DFT results

Q: What does DFT (r2SCAN) give for a (010)-oriented surface of scotlandite (lead sulphite) (10.6 Å film)?
A: The electron affinity is 2.8 eV.

Q: What does DFT (LDA) give for a nanosheet of PtSSe₃Sn [Pm] (4 layers) (remark: doubtful)?
A: The electron affinity is 4.8 eV.

Task: estimate the r²SCAN+rVV10 result for a (112̄0)-oriented surface of MgS₃Zn₂ [R3m] (3.8 Å film).
Answer: electron affinity 2.9 eV

Task: estimate the DFT (PBE) result for a (100)-oriented surface of AsIn₃P₂ [I4̄m2] (4.3 Å film).
Answer: electron affinity 3.6 eV

In the lab, HfO2 (phase not stated) shows an electron affinity of 2.5 eV.
Q: What does PW91 give for the (001) surface of anatase HfO2 [I41/amd] (10.6 Å film)?
A: The electron affinity is 2.4 eV.

Task: estimate the DFT (PBEsol) result for a (010)-oriented surface of GeSi [Imm2] (12.9 Å film, hydrogen-capped).
Answer: electron affinity 3.9 eV

Task: estimate the DFT (PBE) result for Hf_V (site 2 of 2) in a sheet of MoO₈V₂ (1 in 6) (remark: doubtful).
Answer: electron affinity 8.0 eV

Q: What does DFT (PBEsol) give for a (0001)-oriented surface of geikielite (magnesium titanium trioxide) (18.5 Å film)?
A: The electron affinity is 2.4 eV.

In the lab, Si3N4 (amorphous) shows an electron affinity of 2.1 eV.
Task: estimate the optB88-vdW result for the (0001) surface of beta-Si3N4 [P63/m] (7.3 Å film).
Answer: electron affinity 4.1 eV

Task: estimate the PBE+D3(BJ) result for a (112̄0)-oriented surface of AsIn₂Sb [P3m1] (8.9 Å film).
Answer: electron affinity 3.9 eV

Q: What does rev-vdW-DF2 give for a nanosheet of 2H-tungsten(IV) telluride (1 layer)?
A: The electron affinity is 3.8 eV.

Task: estimate the rev-vdW-DF2 result for a nanosheet of monoclinic germanium monophosphide [C2/m] (2 layers).
Answer: electron affinity 4.4 eV

Task: estimate the DFT (PBE) result for a (010)-oriented surface of Ga₂InSb₃ [Imm2] (13.5 Å film).
Answer: electron affinity 4.0 eV

Q: What does DFT (LDA) give for a sheet of PbSnO2 [P4mm] (3 layers) (remark: doubtful)?
A: The electron affinity is 5.5 eV.

Experimentally, Te (P3121) has an electron affinity of 4.6 eV.
Q: What does DFT (PBEsol) give for a (0001)-oriented surface of trigonal tellurium (6.0 Å film)?
A: The electron affinity is 4.9 eV.

Q: What does PBE0@PBE give for a (112̄0)-oriented surface of AlInSb₂ [P3m1] (6.7 Å film)?
A: The electron affinity is 3.9 eV.